DFT results

r2SCAN meta-GGA predicts that WNb4In3Bi8O28 [P1] has a shear elastic modulus of 44 GPa and an elastic modulus of 112 GPa.